Computed values

At the r²SCAN level, Y6SnAs3S2 (space group C2/m) shows an interband ε2 (3 eV) of 8.9 and an interband ε2 (5 eV) of 7.9.